## MgRu2Se5 (space group Pca21)
r2SCAN+rVV10 results
cell volume per atom: 19.0 Å3/atom

## FeIn₂Se₆Si (space group P2₁, No. 4)
r2SCAN+rVV10 results
enthalpy of formation: -0.53 eV atom⁻¹

## Cs3K7BaSb4 (space group R3m), (0001) surface
r2SCAN results
remark: perhaps lowered by a distortion
surface energy γ: 0.25 J/m²

## CeYH4 (space group P4/mmm)
r2SCAN results
ρ: 4.96 g/cm^3
decomposition energy (negative if stable): 4 meV per atom
crystal binding energy relative to isolated atoms: 3.64 eV atom⁻¹
N(EF): 0.40 per eV per atom

## GaMnN₂ (space group I4̄2d, No. 122)
r2SCAN results
remark: the magnetic order is undecided
magnetic moment per atom: 0.00 μB/atom

## BeCu₃O₄ (space group P4₂/mmc, No. 131)
r2SCANh results
magnetic moment per atom: 0.00 μB/atom

## chromium antimony trisulfide (space group Pnma, No. 62)
HSE06 results
calculated smallest direct gap: 2.15 eV

## ZrGeSiO6 (space group P312)
r2SCAN results
bulk modulus K: 251 GPa

## tribasic copper chloride (space group P2₁/m, No. 11)
HSE06 results
calculated smallest direct gap: 3.78 eV

## CaTaCu2As3 (space group P2221)
r2SCAN results
ρ: 6.68 g/cm^3
crystal binding energy relative to isolated atoms: 4.28 eV atom⁻¹
N(EF): 0.141 per eV per atom

## La3TiO6 (space group Cmc21)
r2SCAN+U results
enthalpy of formation: -3.60 eV atom⁻¹

## LuAlB2O6 (space group C2/c)
AFQMC on the volume (with the RPA's size correction) results
V0 (AFQMC): 8.50 Å3/atom
volume correction ΔV/V from AFQMC: 0.6 %
B0 (AFQMC): 234 GPa

## Ca₃N₆Ti₂V (space group P3̄m1, No. 164)
r2SCAN results
G-modulus: 140 GPa
E-modulus: 338 GPa

## Al₂Be₆O₉ (space group P3̄1m, No. 162), (112̄0) surface plane
r2SCAN results
ionization energy: 6.14 eV

## Al3VO7 (space group C2)
r2SCAN results
ρ: 3.80 g/cm^3
decomposition energy (negative if stable): 50 meV per atom
crystal binding energy relative to isolated atoms: 6.22 eV atom⁻¹

## HfO₆WZn (space group R3, No. 146)
r2SCANh results
enthalpy of formation: -2.61 eV atom⁻¹

## CuNi2PtO5 (space group P2/m)
r2SCAN+U results
magnetic moment per atom: 0.06 μB/atom

## AlBaScTe₄ (space group I4̄, No. 82)
r2SCAN+rVV10 results
bulk modulus K: 23 GPa

## K₆OSe₂ (space group Cmce, No. 64), (131) surface plane
r2SCAN results
surface energy γ: 0.20 J/m²

## Cu₆In (space group P3̄m1, No. 164)
r2SCAN results
ρ: 8.87 g/cm^3
decomposition energy (negative if stable): 17 meV per atom
crystal binding energy relative to isolated atoms: 3.68 eV atom⁻¹
N(EF): 0.26 per eV per atom

## HfMgMn₂ (space group P4/mmm, No. 123)
r2SCAN results
remark: the magnetic order is undecided
site magnetic moment (max.): 3.85 Bohr magnetons
saturation magnetisation μ_0M_s: 0.00 T
magnitude of the spin polarisation P at the Fermi energy: 0.00 %
energy by which FM order is favored over the best competing order: -1 meV per magnetic atom

## Au₃CuTe₄ (space group C2/m, No. 12), (101̄) surface plane
r2SCAN+rVV10 results
remark: perhaps lowered by a distortion
surface energy γ: 0.31 J/m²

## BaHfWO6 (space group P-1)
r2SCAN results
enthalpy of formation: -3.01 eV atom⁻¹

## Mn6N (space group C2/m)
r2SCAN results
G-modulus: 69 GPa
E-modulus: 163 GPa

## CaNi₃Se₄ (space group Pm3̄n, No. 223)
r2SCAN results
ρ: 5.82 g/cm^3
decomposition energy (negative if stable): 221 meV per atom
crystal binding energy relative to isolated atoms: 3.89 eV atom⁻¹
N(EF): 0.16 per eV per atom

## Ga₃S₆Ti (space group P3̄1m, No. 162)
r2SCAN+rVV10 results
remark: the magnetic order is undecided
site magnetic moment (max.): 0.72 Bohr magnetons
saturation magnetisation μ_0M_s: 0.00 T
energy by which FM order is favored over the best competing order: 0.0 meV per magnetic atom

## As₂Ga₂O₇Sr (space group R32, No. 155)
r2SCAN results
G-modulus: 22 GPa
E-modulus: 59 GPa

## As₂Se₅Si (space group P1̄, No. 2)
r2SCAN+rVV10 results
enthalpy of formation: -0.26 eV atom⁻¹

## BiO₆OsTi (space group R3, No. 146), (011̄2) surface plane
r2SCAN results
remark: may be polar
surface energy γ: 0.85 J/m²

## Al₆Ba₃La₆O₃₅Re₄Sr₆ (space group C2/m, No. 12)
HSE06 results
calculated smallest direct gap: 2.46 eV

## O₄Sn₂Ti (space group P4₂/mbc, No. 135)
r2SCAN results
ρ: 5.38 g/cm^3
decomposition energy (negative if stable): 23 meV per atom
crystal binding energy relative to isolated atoms: 5.43 eV atom⁻¹

## Ba₂La₃Nb₂O₁₅Ti₂ (space group P3̄c1, No. 165)
r2SCAN results
G-modulus: 65 GPa
E-modulus: 168 GPa